Simulation summary

* orpiment (As2S3), bromine-for-sulfur substitution (site 1 of 3), 4.17% Br doping: HSE06+D3(BJ) calculated widest gap near the Fermi level 1.706 eV, calculated gap between filled and empty levels 0.000 eV [expt.: undoped As2S3 (monoclinic, P21/c): band gap 2.5 eV]